Computed values

Compound, System, Theory, Remark, Harmonic wavenumber [cm-1]
α-cristobalite SiO2(101) surface with 4.9 single silanol groups per nm², "gain peak (mostly the O-C stretch of CH3 bonded to O) in the infrared difference spectrum (after less before, reacting groups only, field normal to the surface, 20 cm-1 line width) of the step O-H* + Hf(MeCp)2Me(OMe) → O-Hf(MeCp)Me(OMe)* + MeCpH, cell area 1.6 nm²", r2SCAN+rVV10, such values missed their lab check in r2SCAN+rVV10; the product may have lower forms, 1135